1. Hf-Au-Zn compound Hf₄AuZn₃ (Pmm2): r2SCAN meta-GGA ε″ (interband, 3 eV) 8.6, ε″ (interband, 5 eV) 8.2
2. Ti2TaNb2B6 (Cmmm): r2SCAN meta-GGA ε″ (interband, 0.5 eV) 52, ε″ (interband, 0.75 eV) 47, ε″ (interband, 1 eV) 37, ε″ (interband, 1.25 eV) 30, ε″ (interband, 1.5 eV) 26, ε″ (interband, 2 eV) 19
3. Ti₂Si₃ (titanium silicide) (Fmmm): r2SCAN meta-GGA ε″ (interband, 3 eV) 16, ε″ (interband, 5 eV) 17
4. Ti-Ta-Cr-Co compound TiTaCrCo (F4̄3m): r2SCAN meta-GGA ε″ (interband, 3 eV) 23, ε″ (interband, 5 eV) 15
5. La-Ag-Au compound La₄Ag₂Au₅ (P2/m): r2SCAN meta-GGA ε″ (interband, 3 eV) 6.2, ε″ (interband, 5 eV) 6.8
6. Zr-Mo-Ir compound Zr₂MoIr (P4/mmm): r2SCAN meta-GGA ε″ (interband, 3 eV) 21, ε″ (interband, 5 eV) 12
7. Sr-Pd-Cu-Zn compound SrPdCuZn (R3m): r2SCAN meta-GGA ε″ (interband, 0.5 eV) 81, ε″ (interband, 0.75 eV) 49, ε″ (interband, 1 eV) 18, ε″ (interband, 1.25 eV) 8.9, ε″ (interband, 1.5 eV) 5.6, ε″ (interband, 2 eV) 4.8
8. Ba₅Pd₆Ge₆ (barium palladium germanide) (Im3̄m): r2SCAN meta-GGA ε″ (interband, 0.5 eV) 27, ε″ (interband, 0.75 eV) 9.4, ε″ (interband, 1 eV) 4.5, ε″ (interband, 1.25 eV) 3.9, ε″ (interband, 1.5 eV) 6.1, ε″ (interband, 2 eV) 13
9. Sr-Ni-Sn compound SrNi₂Sn (P6₃/mmc): r2SCAN meta-GGA ε″ (interband, 3 eV) 6.0, ε″ (interband, 5 eV) 4.3
10. LaSiP (Cmcm): r2SCAN meta-GGA ε″ (interband, 3 eV) 12, ε″ (interband, 5 eV) 9.8
11. Ca-Ag-Al compound Ca₂AgAl₇ (P4mm): r2SCAN meta-GGA ε″ (interband, 3 eV) 21, ε″ (interband, 5 eV) 3.8
12. YSc₂SiC (P4/mmm): r2SCAN meta-GGA ε″ (interband, 0.5 eV) 0.11, ε″ (interband, 0.75 eV) 3.2, ε″ (interband, 1 eV) 13, ε″ (interband, 1.25 eV) 18, ε″ (interband, 1.5 eV) 18, ε″ (interband, 2 eV) 15
13. Hf-Ga compound HfGa (Pbcm): r2SCAN meta-GGA ε″ (interband, 0.5 eV) 44, ε″ (interband, 0.75 eV) 50, ε″ (interband, 1 eV) 35, ε″ (interband, 1.25 eV) 33, ε″ (interband, 1.5 eV) 27, ε″ (interband, 2 eV) 21
14. ScFePt2 (P4/mmm): r2SCAN meta-GGA ε″ (interband, 3 eV) 21, ε″ (interband, 5 eV) 9.6
15. Pd4Cu2B (C2/m): r2SCAN meta-GGA ε″ (interband, 0.5 eV) 74, ε″ (interband, 0.75 eV) 32, ε″ (interband, 1 eV) 23, ε″ (interband, 1.25 eV) 22, ε″ (interband, 1.5 eV) 20, ε″ (interband, 2 eV) 14
16. Mo₈P₅ (molybdenum phosphide) (Pm): r2SCAN meta-GGA ε″ (interband, 0.5 eV) 88, ε″ (interband, 0.75 eV) 62, ε″ (interband, 1 eV) 46, ε″ (interband, 1.25 eV) 39, ε″ (interband, 1.5 eV) 32, ε″ (interband, 2 eV) 24
17. B2 NiAl: r2SCAN meta-GGA ε″ (interband, 0.5 eV) 4.2, ε″ (interband, 0.75 eV) 1.4, ε″ (interband, 1 eV) 1.2, ε″ (interband, 1.25 eV) 3.1, ε″ (interband, 1.5 eV) 3.7, ε″ (interband, 2 eV) 6.0
18. ScZr3O (Pm-3m): r2SCAN meta-GGA ε″ (interband, 0.5 eV) 43, ε″ (interband, 0.75 eV) 38, ε″ (interband, 1 eV) 25, ε″ (interband, 1.25 eV) 23, ε″ (interband, 1.5 eV) 22, ε″ (interband, 2 eV) 35
19. ThWB₄ (thorium tungsten boride) (Cmmm): r2SCAN meta-GGA ε″ (interband, 0.5 eV) 38, ε″ (interband, 0.75 eV) 24, ε″ (interband, 1 eV) 16, ε″ (interband, 1.25 eV) 18, ε″ (interband, 1.5 eV) 22, ε″ (interband, 2 eV) 16
20. Tb-Mg-Ni compound Tb₂Mg₃Ni₂ (Cmmm): r2SCAN meta-GGA ε″ (interband, 3 eV) 9.8, ε″ (interband, 5 eV) 3.2
21. RuO₂F₂ (P4₁2₁2): r2SCAN meta-GGA ε″ (interband, 0.5 eV) 69, ε″ (interband, 0.75 eV) 35, ε″ (interband, 1 eV) 22, ε″ (interband, 1.25 eV) 12, ε″ (interband, 1.5 eV) 10, ε″ (interband, 2 eV) 6.0
22. Zr-Co-Ir-Sn compound ZrCoIrSn (F4̄3m): r2SCAN meta-GGA ε″ (interband, 0.5 eV) 0.00, ε″ (interband, 0.75 eV) 0.00, ε″ (interband, 1 eV) 0.00, ε″ (interband, 1.25 eV) 2.5, ε″ (interband, 1.5 eV) 9.5, ε″ (interband, 2 eV) 14
23. Nb-Mo compound NbMo₈ (I4/mmm): r2SCAN meta-GGA ε″ (interband, 3 eV) 23, ε″ (interband, 5 eV) 20
24. TiPdAuZn (F-43m): r2SCAN meta-GGA ε″ (interband, 3 eV) 14, ε″ (interband, 5 eV) 6.9
25. CaPdSi₃ (calcium palladium silicide) (I4mm): r2SCAN meta-GGA ε″ (interband, 0.5 eV) 53, ε″ (interband, 0.75 eV) 63, ε″ (interband, 1 eV) 43, ε″ (interband, 1.25 eV) 26, ε″ (interband, 1.5 eV) 14, ε″ (interband, 2 eV) 13
26. Zr₅Bi₃S (zirconium bismuth sulfide) (P6₃/mcm): r2SCAN meta-GGA ε″ (interband, 3 eV) 12, ε″ (interband, 5 eV) 13
27. Ti-Mn-Al compound Ti₅MnAl₂ (I4/mmm): r2SCAN meta-GGA ε″ (interband, 3 eV) 16, ε″ (interband, 5 eV) 6.1
28. Co2AuZn3 (Cmmm): r2SCAN meta-GGA ε″ (interband, 3 eV) 14, ε″ (interband, 5 eV) 8.1
29. La-Cu-Al compound La₄CuAl₃ (P4/mmm): r2SCAN meta-GGA ε″ (interband, 0.5 eV) 35, ε″ (interband, 0.75 eV) 36, ε″ (interband, 1 eV) 39, ε″ (interband, 1.25 eV) 32, ε″ (interband, 1.5 eV) 30, ε″ (interband, 2 eV) 26
30. orthorhombic TbPdAl: r2SCAN meta-GGA ε″ (interband, 3 eV) 9.0, ε″ (interband, 5 eV) 8.0
31. Ta-Ru-Ga compound TaRu₄Ga₃ (I4/mmm): r2SCAN meta-GGA ε″ (interband, 3 eV) 22, ε″ (interband, 5 eV) 12
32. Hf-Ga compound HfGa₇ (Fm3̄m): r2SCAN meta-GGA ε″ (interband, 0.5 eV) 221, ε″ (interband, 0.75 eV) 123, ε″ (interband, 1 eV) 84, ε″ (interband, 1.25 eV) 71, ε″ (interband, 1.5 eV) 46, ε″ (interband, 2 eV) 22